formula; symmetry; theory; average Te-site bond length (2 nearest neighbors) [angstrom]
P2Te; P21/m, No. 11; r2SCAN+D3(BJ); 2.525